We ran HSE06@PBE on an atomically thin sheet of monoclinic BiSb3Se4Te2 (Cm, No. 8) (1 layer thick) and found that its calculated E_gap is 1.4 eV.
When a neutral native cadmium interstitial in cubic Lu4PtCd (F-43m, No. 216) (simulation box of 24 atoms) is calculated with HSE06 hybrid DFT (remark: doubtful: the moment doesn't fit the electron count, so bands are partly filled on this k-mesh), the calculated E_LUMO − E_HOMO is 0.000 eV, the cell spin magnetic moment is 2.25 Bohr magnetons and the largest local magnetic moment (spin contribution) is 0.084 Bohr magnetons.